First-principles data

Compound & Space group & Case & Theory & Remark & Heat of formation [eV atom⁻¹] & expt. \\
\hline
KCuBi2O2S2 & P-4m2, #115 & - & LDA & - & -0.78 & - \\
Zn5S2Se2Te & P-1 & - & PET-OMAD-S (machine-learned potential) & - & -0.41 & - \\
CoNi & Pnma, #62 & - & HSE06 & doubtful: the cell isn't fully relaxed & -0.09 & - \\
NbVIr10 & C2/m & - & SCAN+rVV10 & - & -0.43 & - \\
InGaAlTe3 & Cm, #8 & - & PET-OMat-S+D3(BJ) (machine-learned potential) & - & -0.30 & - \\
Li7Cu & Fm-3m, #225 & - & SevenNet-0 (machine-learned potential) & - & 0.03 & - \\
NbTaSi3C5 & P3m1, #156 & - & vdW-DF-C09 & doubtful: it includes the strain energy of another functional's geometry & -0.03 & - \\
NbO3 & P21/m, #11 & - & MACE-MPA-0 (machine-learned potential) & doubtful: it includes the strain energy of another functional's geometry & -1.90 & - \\
La3TiAl2O9 & P-3m1, #164 & - & rMS-RPBEl & doubtful: it includes the strain energy of another functional's geometry & -3.11 & - \\
WMo2Co2 & I4mm & - & WC & doubtful: it includes the strain energy of another functional's geometry & 0.09 & - \\
pyrite-type silicon(IV) oxide & - & - & MACE-MPA-0 (machine-learned potential) & - & -2.41 & SiO2 (phase not stated): formation enthalpy -911 kJ/mol (298 K, crystalline) \\
W3Ru3AgAl & Pmm2 & - & HSE06 & - & 0.30 & - \\
CaLiAs & P-6m2, #187 & - & RPA@r2SCAN & doubtful: it includes the strain energy of another functional's geometry & -1.01 & - \\
MgAg2SnSe4 & I-42m, #121 & - & r2SCAN & - & -0.58 & - \\
TaMo2Si2C5 & P3m1, #156 & - & OFR2 & - & 0.10 & - \\
RbLiTiF6 & P312 & - & PET-MAD-S 1.6 (machine-learned potential) & - & -3.54 & - \\
Hf2InN & R-3m, #166 & - & PET-OMat-S (machine-learned potential) & - & -1.03 & - \\
Cd5Zn2Se2Te5 & R3m, #160 & - & HSE06 & doubtful: it includes the strain energy of another functional's geometry & -0.61 & - \\
ScPd6Bi & P4/mmm, #123 & - & r2SCAN & - & -0.55 & - \\
ordered Rb0.5K0.5P3 & P4/nbm, #125 & - & LDA & doubtful: it includes the strain energy of another functional's geometry & 0.20 & - \\
Ca2LaCuSe4 & Cmmm, #65 & - & PET-OMAD-S (machine-learned potential) & - & -1.51 & - \\
BaCaMg4Bi4 & Cmme, #67 & - & LDA & doubtful: it includes the strain energy of another functional's geometry & -0.57 & - \\
CuYS2 & P-4m2, #115 & - & RPA@r2SCAN & - & -1.46 & - \\
MgSnZnSe3 & P3m1, #156 & - & WC & doubtful: it includes the strain energy of another functional's geometry & -0.68 & - \\
Rb2NiBrCl2I & Amm2 & - & HSE06 & - & -1.45 & - \\
CoPt3Ni2Si3 & Imm2, #44 & - & PBEsol & - & -0.26 & - \\
K2ReF6 & P-3m1 & - & r2SCAN & - & -2.75 & - \\
IrAlO4 & Pmmn, #59 & - & TM & doubtful: it includes the strain energy of another functional's geometry & -1.76 & - \\
Sr2Zn3Ga4Si & P-4m2, #115 & - & TM & doubtful: it includes the strain energy of another functional's geometry & -0.35 & - \\
ordered Ta2.5Nb2.5Mn & Pmm2, #25 & Pmm2 atomic arrangement with 41% mixed pairs & optB88-vdW & doubtful: it includes the strain energy of another functional's geometry & -0.02 & - \\
Ti2Zr2CN3 & R-3m, #166 & - & PBEsol & - & -1.65 & - \\
Mn2N & P42/mnm & - & PET-OMat-S (machine-learned potential) & - & -0.34 & - \\